First-principles data

With HSE06, we obtain for an arsenic substitutional on germanium (As(Ge)) (site 2 of 2) in tetragonal Rh2CaBaGe2 (space group P4mm, no. 99) (sublattice concentration 1/8) an energy of substitution of -0.50 eV. Calculations on Sr2PdAuIn4 (space group Amm2) with BEEF-vdW yield a DOS within ~0.2 eV of EF of 0.423 states/eV per atom.